{"compound": "molybdenum trioxide", "system": "isolated sheet, +1% biaxial strain in its plane", "method": "LDA", "computed E_gap [eV]": 2.0}
{"compound": "Au2Ga2SeTe3", "space_group": "Fmm2", "system": "on the lattice of In2Ga2SeTe3", "method": "PBEsol", "computed E_gap [eV]": 0.0}
{"compound": "MgCdHf2O6", "space_group": "#31", "method": "HSE06@PBE", "computed E_gap [eV]": 4.8}
{"compound": "GeSnO2", "space_group": "#129", "method": "LDA", "computed E_gap [eV]": 0.4}